Simulation summary

Compound  Symmetry  Case  Method  Binding energy for single-H insertion [eV]  Excess volume of the cell with one added H atom over the pristine cell [Å³]  ΔM_tot of the cell on adding one H atom [μ_B]
lanthanum antimonide (LaSb2)  Cmce, no. 64  interstitial hydrogen  r2SCAN+rVV10  -0.29  4.1  0.00
Ti8ON3  C2/m, no. 12  interstitial hydrogen  r2SCAN  1.01  1.8  0.00